Al5Mo (space group R-3c), interstitial C next to a vacancy of Al, vacancy on the 18e Al site, in a hole beside the vacant site
functional: RPBE
remark: not checked against measurements
E_f − E_f,min for C sites, Al-rich limit bounded by zero native defect formation energy: 1.14 eV
E_f − E_f,min for C sites, Mo-rich limit bounded by zero native defect formation energy: 0.46 eV
defect formation energy relative to the lowest-energy C site, with chemical potentials halfway between their extremes: 0.71 eV

WSi₂ (space group I4/mmm), Cᵢ center
functional: PBEsol
remark: not checked against measurements
E_f − E_f,min for C sites, Si-rich limit bounded by zero native defect formation energy: 1.67 eV

AuAl (space group P2₁/m), C at a vacancy of Au near Au on Al's site, replacing one 2e Al atom whose nearest neighbor is Au at 2.61 Å, cell with β = 92°
functional: r2SCAN
remark: not checked against measurements; a lower pair with a displaced host atom isn't counted; may depend on the cell's size
E_f − E_f,min for C sites, Au-rich limit bounded by zero native defect formation energy: 0.10 eV
E_f − E_f,min for C sites, Al-rich limit bounded by zero native defect formation energy: 2.03 eV
defect formation energy relative to the lowest-energy C site, with chemical potentials halfway between their extremes: 1.07 eV

Al₃Ti (space group I4/mmm), Cᵢ-V_{Al}, Al(2b) vacancy in the D0₂₂ phase
functional: PBEsol
remark: not checked against measurements
E_f − E_f,min for C sites, Al-rich limit bounded by zero native defect formation energy: 2.22 eV
E_f − E_f,min for C sites, Ti-rich limit bounded by zero native defect formation energy: 1.59 eV
defect formation energy relative to the lowest-energy C site, with chemical potentials halfway between their extremes: 1.91 eV

LaSi₂ (space group I4₁/amd), Cᵢ-V_{La}
functional: r2SCAN
remark: not checked against measurements
E_f − E_f,min for C sites, La-rich limit bounded by zero native defect formation energy: 2.51 eV
E_f − E_f,min for C sites, Si-rich limit bounded by zero native defect formation energy: 0.00 eV
defect formation energy relative to the lowest-energy C site, with chemical potentials halfway between their extremes: 1.11 eV

HfSi₂ (space group Cmcm), Cᵢ-V_{Hf}
functional: RPBE
remark: not checked against measurements
E_f − E_f,min for C sites, Hf-rich limit bounded by zero native defect formation energy: 1.63 eV
E_f − E_f,min for C sites, Si-rich limit bounded by zero native defect formation energy: 0.00 eV
defect formation energy relative to the lowest-energy C site, with chemical potentials halfway between their extremes: 0.34 eV

RhSi (space group P2₁3), Cᵢ center
functional: RPBE
remark: not checked against measurements
E_f − E_f,min for C sites, Si-rich limit bounded by zero native defect formation energy: 0.41 eV

Al3Lu (space group Pm-3m), interstitial C next to a vacancy of Al
functional: r2SCAN
remark: not checked against measurements
E_f − E_f,min for C sites, Al-rich limit bounded by zero native defect formation energy: 1.61 eV
E_f − E_f,min for C sites, Lu-rich limit bounded by zero native defect formation energy: 0.60 eV
defect formation energy relative to the lowest-energy C site, with chemical potentials halfway between their extremes: 1.10 eV

Al₃Zr (space group Pm3̄m), Cᵢ-V_{Al}
functional: r2SCAN
remark: not checked against measurements
E_f − E_f,min for C sites, Al-rich limit bounded by zero native defect formation energy: 0.73 eV
E_f − E_f,min for C sites, Zr-rich limit bounded by zero native defect formation energy: 0.28 eV
defect formation energy relative to the lowest-energy C site, with chemical potentials halfway between their extremes: 0.50 eV